According to LAK on r2SCAN geometries, a Zn atom (bonded to 4 O; 3.77 Å from the defect) at interstitial H (charge +1; as a hydroxyl; nearest metals Zn at 2.4 Å, In at 2.7 Å, In at 2.9 Å, Zn at 2.9 Å and In at 2.9 Å) in InGaZnO4 (amorphous) (remark: such values missed their lab check; a learned potential made the glass; includes a lasting rearrangement of the glass) has a C_Q (e²qQ/h) of ⁶⁷Zn of 26.9 MHz.